Calculated properties

ordered Cd0.25Zn0.75SnN2 (P-4, #81) was studied in DFT (r2SCAN), where its ρ equals 6.64 g/cm^3, its formation energy with respect to competing phases equals 52 meV/atom and its cohesive energy (E_coh) equals 3.57 eV per atom. Ni7Ga2O10 (P-1) was studied in r2SCAN+U, where its ρ equals 6.51 g/cm^3.